Relaxed structures from a DFT study of Si on P's site at the In core of the Lomer edge dislocation in InP (F-43m)

They can include metastable forms and reference structures, such as a clean host or a free molecule. Learned potentials proposed many of the starting structures, and made any amorphous part.

The defect in the dipole's cell (In280P279Si, charge -1), relaxed in r2SCAN:
560
Lattice="20.6708 -20.9767 -2.0937 20.6722 20.9767 2.0832 0 0 16.707" pbc="T T T"
In 20.709 -18.763 -0.005
P 22.862 -17.264 -0.006
P 18.732 -17.211 -0.005
In 21.265 -12.775 -0.006
In 25.4 -12.807 -0.006
In 17.21 -12.647 -0.005
In 13.132 -12.448 -0.004
P 23.349 -11.263 -0.006
P 27.555 -11.345 -0.007
P 19.285 -11.204 -0.005
P 11.022 -11.098 -0.003
P 15.233 -11.1 -0.004
In 8.949 -6.918 -0.002
In 13.095 -6.918 -0.003
In 17.187 -6.831 -0.004
In 21.198 -6.74 -0.006
In 25.353 -6.734 -0.007
In 29.582 -6.652 -0.007
In 33.806 -6.653 -0.008
P 11.022 -5.543 -0.002
P 6.934 -5.432 0
P 15.111 -5.433 -0.002
P 19.125 -5.227 -0.005
P 23.234 -5.223 -0.006
P 27.414 -5.174 -0.007
P 35.974 -5.174 -0.009
P 31.694 -5.059 -0.008
In 9.65 -1.207 -0.002
In 12.396 -1.21 -0.002
In 1.576 -0.763 0
In 5.731 -0.846 -0.009
In 16.313 -0.846 -0.012
In 20.468 -0.763 -0.005
In 24.681 -0.734 -0.006
In 38.707 -0.733 -0.01
In 28.964 -0.646 -0.007
In 34.424 -0.646 -0.009
P 20.232 -20.209 2.083
In 23.13 -15.786 2.08
In 19.007 -15.744 2.082
P 21.114 -14.252 2.083
P 25.284 -14.316 2.081
P 17.12 -14.083 2.084
In 19.297 -9.755 2.083
In 23.364 -9.76 2.082
In 27.546 -9.798 2.08
In 11.022 -9.691 2.085
In 15.219 -9.694 2.084
P 8.921 -8.327 2.087
P 13.123 -8.327 2.085
P 17.273 -8.255 2.084
P 25.45 -8.252 2.081
P 21.314 -8.219 2.083
P 29.622 -8.205 2.081
In 11.022 -4.128 2.084
In 7.068 -4.007 2.086
In 14.978 -4.008 2.085
In 18.89 -3.76 2.083
In 23.009 -3.736 2.082
In 27.258 -3.661 2.081
In 36.129 -3.661 2.079
In 31.694 -3.509 2.08
P 9.079 -2.573 2.085
P 12.966 -2.575 2.085
P 5.255 -2.276 2.088
P 16.789 -2.275 2.084
P 20.878 -2.219 2.082
P 25.044 -2.206 2.082
P 38.343 -2.206 2.078
P 29.362 -2.114 2.081
P 34.025 -2.114 2.079
In 8.569 2.009 2.088
In 13.475 2.009 2.085
In 4.227 2.186 2.088
In 17.818 2.186 2.083
In 22.007 2.213 2.083
In 26.1 2.251 2.082
In 37.288 2.251 2.079
In 29.917 2.758 2.08
In 33.471 2.759 2.08
Si 11.022 3.171 2.087
P 6.468 3.586 2.088
P 15.576 3.586 2.085
P 19.853 3.712 2.083
P 23.984 3.765 2.083
P 27.809 4.07 2.081
P 35.579 4.071 2.079
P 31.694 4.471 2.08
In 8.942 7.996 2.087
In 13.103 7.996 2.085
In 17.317 8.17 2.084
In 21.451 8.201 2.083
In 25.506 8.329 2.082
In 29.584 8.528 2.081
P 11.023 9.603 2.086
P 15.162 9.632 2.085
P 19.368 9.713 2.084
P 23.432 9.773 2.082
P 27.483 9.876 2.082
In 25.53 14.147 2.082
In 17.363 14.243 2.085
In 21.518 14.237 2.083
P 23.591 15.749 2.083
P 19.482 15.754 2.084
In 11.022 4.784 4.149
In 20.711 -18.763 4.17
P 22.866 -17.261 4.17
P 18.734 -17.211 4.171
In 21.265 -12.775 4.171
In 25.4 -12.806 4.168
In 17.21 -12.648 4.172
In 13.132 -12.448 4.173
P 23.349 -11.263 4.17
P 27.549 -11.338 4.174
P 19.285 -11.204 4.172
P 11.022 -11.098 4.174
P 15.233 -11.101 4.172
In 8.951 -6.917 4.174
In 13.094 -6.916 4.172
In 17.187 -6.83 4.172
In 21.198 -6.74 4.171
In 25.353 -6.733 4.17
In 29.582 -6.652 4.168
In 33.806 -6.652 4.168
P 11.022 -5.539 4.173
P 6.934 -5.432 4.173
P 15.11 -5.433 4.171
P 19.125 -5.227 4.171
P 23.234 -5.222 4.17
P 27.414 -5.173 4.169
P 35.974 -5.173 4.168
P 31.694 -5.058 4.169
In 9.65 -1.21 4.174
In 12.396 -1.212 4.174
In 1.575 -0.763 4.176
In 5.73 -0.846 4.184
In 16.314 -0.845 4.18
In 20.469 -0.763 4.171
In 24.681 -0.734 4.17
In 38.706 -0.733 4.167
In 28.964 -0.646 4.169
In 34.424 -0.646 4.168
P 7.912 0.611 4.169
P 14.131 0.611 4.166
P 3.753 0.735 4.175
P 18.291 0.735 4.17
P 22.483 0.767 4.171
P 26.698 0.828 4.17
P 36.69 0.829 4.167
P 30.577 1.376 4.169
P 32.811 1.376 4.169
In 6.665 5.097 4.162
In 15.38 5.097 4.16
In 19.586 5.19 4.169
In 23.709 5.232 4.17
In 27.695 5.506 4.169
In 35.693 5.506 4.168
In 31.694 5.827 4.168
P 8.918 6.455 4.189
P 13.126 6.455 4.187
P 17.431 6.661 4.172
P 21.602 6.724 4.171
P 25.596 6.893 4.17
P 29.588 7.134 4.169
P 33.8 7.135 4.168
In 11.023 11.163 4.172
In 15.17 11.179 4.172
In 19.353 11.216 4.172
In 23.42 11.222 4.17
In 27.497 11.282 4.17
P 17.267 12.724 4.173
P 25.444 12.723 4.17
P 13.094 12.772 4.174
P 21.402 12.757 4.171
In 19.707 17.241 4.172
In 23.826 17.216 4.171
P 21.838 18.757 4.171
P 20.236 -20.209 6.26
In 23.131 -15.786 6.258
In 19.008 -15.744 6.26
P 21.115 -14.252 6.259
P 25.285 -14.313 6.258
P 17.121 -14.083 6.261
In 19.297 -9.755 6.26
In 23.364 -9.76 6.258
In 27.545 -9.793 6.26
In 11.022 -9.691 6.262
In 15.219 -9.694 6.26
P 8.921 -8.326 6.262
P 13.123 -8.326 6.26
P 17.273 -8.255 6.26
P 25.448 -8.25 6.26
P 21.314 -8.219 6.259
P 29.621 -8.202 6.259
In 11.022 -4.131 6.262
In 7.067 -4.014 6.263
In 14.979 -4.015 6.261
In 18.895 -3.766 6.262
In 23.01 -3.736 6.259
In 27.259 -3.661 6.258
In 36.129 -3.661 6.256
In 31.694 -3.508 6.257
P 9.076 -2.578 6.26
P 12.969 -2.58 6.26
P 5.252 -2.284 6.268
P 16.792 -2.283 6.263
P 20.878 -2.219 6.259
P 25.044 -2.205 6.259
P 38.343 -2.205 6.255
P 29.362 -2.114 6.258
P 34.025 -2.114 6.256
In 8.517 1.998 6.253
In 13.527 1.999 6.25
In 4.224 2.181 6.261
In 17.821 2.181 6.256
In 22.004 2.213 6.258
In 26.099 2.251 6.258
In 37.289 2.251 6.255
In 29.917 2.759 6.257
In 33.471 2.759 6.257
P 11.022 3.213 6.282
P 6.467 3.609 6.26
P 15.577 3.609 6.257
P 19.849 3.715 6.259
P 23.982 3.765 6.259
P 27.809 4.07 6.258
P 35.579 4.071 6.256
P 31.694 4.472 6.257
In 8.937 8.014 6.261
In 13.108 8.014 6.259
In 17.317 8.17 6.258
In 21.451 8.201 6.259
In 25.506 8.329 6.258
In 29.584 8.529 6.257
P 11.023 9.61 6.265
P 15.167 9.639 6.266
P 19.368 9.713 6.261
P 23.432 9.773 6.259
P 27.483 9.876 6.258
In 25.53 14.147 6.258
In 17.363 14.243 6.261
In 21.518 14.237 6.26
P 23.591 15.749 6.259
P 19.482 15.754 6.26
In 20.711 -18.763 8.348
P 22.866 -17.261 8.348
P 18.734 -17.211 8.348
In 21.266 -12.775 8.348
In 25.401 -12.806 8.347
In 17.21 -12.647 8.349
In 13.132 -12.448 8.35
P 23.35 -11.263 8.347
P 27.555 -11.343 8.347
P 19.285 -11.204 8.348
P 15.233 -11.1 8.349
In 13.094 -6.919 8.35
In 17.188 -6.833 8.349
In 21.2 -6.741 8.348
In 25.352 -6.731 8.347
In 29.582 -6.649 8.346
In 33.806 -6.649 8.345
P 15.111 -5.436 8.349
P 19.126 -5.23 8.349
P 23.233 -5.221 8.348
P 27.413 -5.172 8.346
P 35.974 -5.172 8.345
P 31.694 -5.056 8.346
In 9.653 -1.226 8.35
In 12.393 -1.228 8.35
In 16.312 -0.847 8.348
In 20.467 -0.765 8.347
In 24.68 -0.734 8.347
In 38.708 -0.733 8.344
In 28.964 -0.646 8.346
In 34.424 -0.646 8.345
P 14.108 0.616 8.348
P 18.285 0.737 8.347
P 22.48 0.768 8.347
P 26.697 0.829 8.347
P 36.691 0.829 8.344
P 30.577 1.376 8.345
P 32.811 1.377 8.345
In 6.662 5.099 8.348
In 15.383 5.099 8.345
In 19.585 5.19 8.347
In 23.708 5.232 8.347
In 27.695 5.506 8.346
In 35.693 5.506 8.344
In 31.694 5.827 8.345
P 17.43 6.663 8.348
P 21.601 6.725 8.348
P 25.595 6.893 8.347
P 29.588 7.134 8.346
P 33.8 7.134 8.345
In 19.353 11.216 8.349
In 23.42 11.222 8.347
In 27.497 11.282 8.346
P 25.444 12.723 8.346
P 21.402 12.757 8.348
In 19.707 17.241 8.348
P 21.838 18.758 8.348
P 11.022 -11.098 8.35
In 8.95 -6.92 8.352
P 11.022 -5.542 8.35
P 6.934 -5.436 8.351
In 1.577 -0.765 8.353
In 5.731 -0.847 8.352
P 7.936 0.616 8.35
P 3.759 0.737 8.352
In 11.022 4.795 8.353
P 8.922 6.447 8.352
P 13.123 6.447 8.35
In 11.023 11.169 8.35
In 15.172 11.184 8.352
P 17.268 12.726 8.351
P 13.095 12.775 8.352
In 23.821 17.211 8.35
P 20.236 -20.209 10.437
In 23.131 -15.786 10.438
In 19.008 -15.744 10.437
P 21.115 -14.252 10.436
P 25.285 -14.313 10.436
P 17.121 -14.083 10.437
In 19.297 -9.756 10.437
In 23.365 -9.762 10.436
In 27.545 -9.793 10.434
In 11.022 -9.693 10.439
In 15.219 -9.695 10.438
P 8.921 -8.328 10.44
P 13.123 -8.327 10.439
P 17.273 -8.256 10.438
P 25.449 -8.25 10.434
P 21.315 -8.221 10.436
P 29.622 -8.202 10.434
In 11.022 -4.132 10.439
In 7.066 -4.016 10.44
In 14.979 -4.017 10.438
In 18.893 -3.764 10.436
In 23.009 -3.736 10.436
In 27.258 -3.661 10.435
In 36.13 -3.661 10.434
In 31.694 -3.508 10.434
P 9.075 -2.58 10.439
P 12.97 -2.582 10.439
P 5.257 -2.28 10.441
P 16.787 -2.28 10.437
P 20.876 -2.219 10.436
P 25.043 -2.205 10.436
P 38.345 -2.205 10.432
P 29.362 -2.114 10.435
P 34.026 -2.114 10.433
In 8.511 2.002 10.441
In 13.533 2.002 10.438
In 4.222 2.18 10.441
In 17.823 2.18 10.437
In 22.005 2.213 10.436
In 26.099 2.251 10.435
In 37.289 2.252 10.432
In 29.917 2.759 10.434
In 33.471 2.759 10.434
P 11.022 3.207 10.439
P 6.465 3.611 10.441
P 15.579 3.611 10.438
P 19.849 3.716 10.437
P 23.982 3.765 10.436
P 27.809 4.07 10.434
P 35.579 4.071 10.433
P 31.694 4.472 10.434
In 8.944 8.007 10.44
In 13.101 8.007 10.439
In 17.316 8.171 10.437
In 21.451 8.201 10.436
In 25.506 8.329 10.435
In 29.584 8.528 10.434
P 11.023 9.609 10.439
P 15.162 9.633 10.438
P 19.367 9.713 10.437
P 23.431 9.773 10.435
P 27.483 9.876 10.435
In 25.529 14.144 10.435
In 17.365 14.246 10.438
In 21.517 14.235 10.438
P 23.59 15.746 10.438
P 19.483 15.756 10.437
In 20.711 -18.763 12.526
P 22.867 -17.261 12.526
P 18.734 -17.211 12.525
In 21.266 -12.776 12.526
In 25.4 -12.807 12.527
In 17.21 -12.648 12.526
In 13.132 -12.448 12.527
P 23.349 -11.263 12.524
P 27.55 -11.338 12.519
P 19.285 -11.204 12.526
P 11.022 -11.098 12.528
P 15.234 -11.101 12.526
In 8.951 -6.919 12.528
In 13.093 -6.919 12.527
In 17.188 -6.832 12.526
In 21.2 -6.742 12.524
In 25.354 -6.734 12.524
In 29.582 -6.652 12.524
In 33.806 -6.652 12.523
P 11.022 -5.54 12.528
P 6.934 -5.435 12.529
P 15.111 -5.436 12.527
P 19.126 -5.23 12.524
P 23.235 -5.223 12.524
P 27.414 -5.173 12.523
P 35.974 -5.173 12.522
P 31.694 -5.058 12.522
In 9.653 -1.228 12.529
In 12.393 -1.23 12.529
In 1.578 -0.765 12.531
In 5.732 -0.846 12.53
In 16.312 -0.846 12.526
In 20.467 -0.765 12.526
In 24.679 -0.733 12.524
In 38.708 -0.733 12.521
In 28.964 -0.646 12.523
In 34.424 -0.646 12.522
P 7.937 0.615 12.531
P 14.107 0.615 12.528
P 3.759 0.737 12.531
P 18.285 0.737 12.526
P 22.479 0.768 12.525
P 26.696 0.829 12.524
P 36.692 0.829 12.52
P 30.577 1.376 12.522
P 32.811 1.377 12.522
In 11.022 4.795 12.525
In 6.661 5.1 12.533
In 15.384 5.1 12.531
In 19.585 5.19 12.527
In 23.708 5.232 12.525
In 27.695 5.506 12.523
In 35.693 5.507 12.521
In 31.694 5.827 12.522
P 8.922 6.447 12.528
P 13.123 6.447 12.527
P 17.431 6.664 12.527
P 21.601 6.725 12.525
P 25.595 6.893 12.523
P 29.588 7.134 12.523
P 33.8 7.135 12.521
In 11.023 11.168 12.529
In 15.171 11.184 12.525
In 19.352 11.215 12.526
In 23.419 11.221 12.524
In 27.497 11.281 12.524
P 17.268 12.726 12.525
P 25.444 12.721 12.524
P 13.095 12.774 12.526
P 21.401 12.755 12.525
In 19.708 17.241 12.526
In 23.824 17.212 12.525
P 21.84 18.758 12.525
P 20.233 -20.209 14.613
In 23.13 -15.786 14.616
In 19.007 -15.744 14.614
P 21.114 -14.252 14.613
P 25.285 -14.316 14.613
P 17.12 -14.083 14.614
In 19.297 -9.755 14.614
In 23.364 -9.761 14.613
In 27.547 -9.798 14.613
In 11.022 -9.692 14.616
In 15.219 -9.695 14.614
P 8.921 -8.327 14.617
P 13.123 -8.326 14.615
P 17.273 -8.255 14.615
P 25.45 -8.252 14.612
P 21.314 -8.22 14.613
P 29.622 -8.205 14.611
In 11.022 -4.131 14.619
In 7.067 -4.013 14.617
In 14.979 -4.015 14.616
In 18.895 -3.766 14.611
In 23.01 -3.736 14.612
In 27.258 -3.661 14.612
In 36.129 -3.661 14.61
In 31.694 -3.509 14.611
P 9.077 -2.578 14.62
P 12.969 -2.58 14.621
P 5.253 -2.284 14.614
P 16.792 -2.283 14.61
P 20.878 -2.219 14.613
P 25.044 -2.206 14.612
P 38.344 -2.205 14.609
P 29.362 -2.114 14.611
P 34.025 -2.114 14.61
In 8.517 1.999 14.627
In 13.527 1.999 14.625
In 4.224 2.181 14.623
In 17.82 2.181 14.618
In 22.004 2.214 14.614
In 26.099 2.251 14.612
In 37.289 2.252 14.609
In 29.917 2.759 14.611
In 33.471 2.759 14.611
P 11.022 3.214 14.597
P 6.467 3.609 14.621
P 15.577 3.609 14.618
P 19.849 3.715 14.615
P 23.982 3.765 14.613
P 27.809 4.07 14.611
P 35.579 4.071 14.61
P 31.694 4.472 14.61
In 8.937 8.014 14.62
In 13.108 8.013 14.618
In 17.316 8.17 14.618
In 21.451 8.201 14.614
In 25.506 8.328 14.612
In 29.584 8.528 14.611
P 11.023 9.61 14.614
P 15.167 9.639 14.611
P 19.367 9.713 14.615
P 23.432 9.773 14.613
P 27.483 9.875 14.612
In 25.529 14.145 14.612
In 17.363 14.243 14.615
In 21.517 14.235 14.613
P 23.59 15.746 14.612
P 19.482 15.754 14.614
P 7.911 0.612 16.712
P 14.132 0.613 16.71
P 3.754 0.735 16.709
P 18.29 0.735 16.703
P 22.482 0.767 16.701
P 26.698 0.828 16.7
P 36.69 0.829 16.697
P 30.577 1.376 16.699
P 32.811 1.376 16.699
In 11.023 4.784 16.731
In 6.666 5.096 16.72
In 15.38 5.096 16.717
In 19.586 5.19 16.705
In 23.709 5.232 16.702
In 27.695 5.506 16.7
In 35.693 5.506 16.698
In 31.694 5.827 16.699
P 8.919 6.455 16.692
P 13.127 6.455 16.691
P 17.431 6.66 16.704
P 21.602 6.724 16.702
P 25.596 6.893 16.7
P 29.588 7.134 16.7
P 33.8 7.134 16.698
In 11.023 11.163 16.707
In 15.17 11.179 16.705
In 19.353 11.216 16.703
In 23.42 11.222 16.701
In 27.497 11.282 16.7
P 17.267 12.724 16.703
P 25.444 12.722 16.701
P 13.094 12.772 16.704
P 21.402 12.757 16.702
In 19.706 17.24 16.702
In 23.822 17.211 16.7
P 21.838 18.757 16.702
